Simulation summary

Ta_Al at the Σ5 (310)[001] STGB in L1₂ Al3Sc, one solute per 1.06 nm² of boundary area; RPBE (remark: not checked against measurements); Rice-Wang change in the work of separation per solute atom (negative if embrittling) (solute left where the cleavage finds it): 0.98 eV
beta-Ga2O3 (space group C2/m, no. 12), substitutional Mg impurity at the Ga site adjacent to a substitutional N impurity at the O site, charge +3, spin 1/2, on the O site with 3 Ga at a mean 1.91 Å and the Ga site with 6 O at a mean 2.00 Å, about C1 symmetry, nucleus: Ga with 3 O at 1.78 to 1.81 Å and 1 N at 2.17 Å, 2.17 Å from the atom with the most spin; DD-PBE0 on HSE06 geometries; quadrupole coupling eQVzz/h of ⁶⁹Ga: 72.1 MHz; net spin on the atom (in its Voronoi cell): 0.001 electrons
aqueous cleavage of the Si-O bond of Si-OH at a corner of the cube Si8O12, whose other corners bear H (a cluster model of SiO2) by HF2⁻, plus 3 explicit H2O, etchant conc. 1 M, proceeding associatively; r2SCAN-D4/SMD//B3LYP-D4 (remark: this method missed its lab check); Gibbs energy of the product complex relative to the separated reactants (25 °C): 33.6 kJ/mol
the reaction SiHCl3* → SiCl3* + H* on Si-terminated TaSi2(10-12) precovered with 15.7 F per nm², 1.53 nm² cell; harmonic transition-state theory on optB88-vdW//rev-vdW-DF2 (remark: the same calculation in rev-vdW-DF2 missed its lab check on clean surfaces' barriers; the layer has a lower arrangement that the search missed; the surface itself rearranges; counts from the reactant's rearranged layer; the top may be too high, as its layer is in a higher form than the reactant's; the search may have missed a lower arrangement of the layer; may include a further rebuilding of the surface; may be too fast, as any rise to the separated fragments isn't counted); log10 of the reaction probability per collision from the gas (300 °C, if the layer doesn't block it): -16.2
the reaction dmap* → CH3N(CH3)CH2C(CH3)O* + H* on Al/Ni-terminated NiAl(110) precovered with 6.4 O per nm², 0.94 nm² cell, dmap: 1-dimethylamino-2-propoxide; rev-vdW-DF2 (remark: not checked against measurements; the surface itself rearranges; the layer rearranges into a higher form than its reference, and a lower one may exist; the search may have missed a lower arrangement of the layer); reaction energy (each species adsorbed separately): 0.79 eV
wet chemical oxidation of the Si-Si bond in silicon (cluster model SiH2(OH)-SiH3) by aqueous ClO⁻, single-step oxidation in 1 M etchant, 3 extra water molecules treated explicitly; LC-ωPBE-D3(BJ)/SMD//B3LYP-D4 (remark: this method missed its lab check; the change with temperature is unreliable; only the oxidant's O transfer was searched, and its Cl transfer may be much faster); log10 of the Eyring rate per bond in s⁻¹ (80 °C, 1 mol/L of etchant): 4.8
HfO2 (space group Pca21), Mg on Hf's site next to interstitial H, charge 0, spin 1/2, about C1 symmetry, nucleus: O with 3 Hf at 2.02 to 2.21 Å, 2.6 Å from the atom with the most spin; HSE06 (remark: this charge is never the stable one; the electron may be partly the host's own); isotropic ¹⁷O hyperfine coupling a: -12.9 MHz; axial ¹⁷O hyperfine coupling b (A∥ = a + 2b): -11.5 MHz; quadrupole coupling eQVzz/h of ¹⁷O: 1.93 MHz; field-gradient asymmetry η: 0.58; net spin on the atom (in its Voronoi cell): 0.064 electrons; net s spin on the atom (in its PAW sphere): 0.002 electrons
gaseous Hf(NMe2)2(OEt), name: bis(dimethylamido)(ethoxo)hafnium; binary-encounter-Bethe (BEB) theory on G0W0 levels//ωB97X-D3(BJ) (remark: not checked against measurements); total electron-impact ionization cross section at 50 eV: 29.7 Å²; total electron-impact ionization cross section at 70 eV: 31.1 Å²; total electron-impact ionization cross section at 100 eV: 30.1 Å²; total electron-impact ionization cross section at 200 eV: 23.8 Å²; total electron-impact ionization cross section at 500 eV: 13.9 Å²; total electron-impact ionization cross section at 1000 eV: 8.41 Å²
amorphous In-Ga-O with In:Ga = 2:1, O atom (bonded to 3 In and 1 Ga at 1.99 to 2.25 Å), defect-free quenched configuration #4; r2SCAN with semicore states (remark: such values missed their lab check; a learned potential made the glass); quadrupole coupling C_Q of ¹⁷O: 2.52 MHz
SiIOCH3 adsorbed at the Si-terminated ZrSi2(021) surface, indexed with c < a < b; RPBE//rev-vdW-DF2 (remark: the same calculation in rev-vdW-DF2 missed its lab check); formation energy (against CH4(g), H2O(g), SiH4(g), HI(g) and H2(g)): -0.40 eV
hexagonal La2O3 (space group P-3m1), Ge on La's site, charge 0, spin 1/2, about C3v symmetry, nucleus: La with 7 O at 2.39 to 2.74 Å, 5.78 Å from the atom with the most spin, mean of 3 alike; HSE06 (remark: this charge is never the stable one); net spin on the atom (in its Voronoi cell): 0.001 electrons
CH3CHOH on the Rh(111) surface at a hexafluoroacetylacetonate precoverage of 1.3 nm⁻², 1.57 nm² cell, hfac: hexafluoroacetylacetonate; rev-vdW-DF2 (remark: this method missed its lab check on clean surfaces; the clean surface's cell may differ in width); change in adsorption energy from the clean surface (positive if weaker): -0.29 eV